crystal, system, method, remark, ⁶⁷Zn quadrupole coupling constant (C_Q) [MHz], quadrupole asymmetry parameter η
"InGaZnO₄ (amorphous, low density, 5.53 g/cm³)", "Zn atom (bonded to 4 O; 2.98 Å from the defect) at an O vacancy holding two H (charge +2; as one H on metal and a hydroxyl; the missing O was bonded to 1 In and 2 Ga; nearest metals Ga at 1.7 Å, In at 2.2 Å, Ga at 2.5 Å, Zn at 3.0 Å and Ga at 3.5 Å)", r²SCAN, such values missed their lab check; a learned potential made the glass, -14.5, 0.44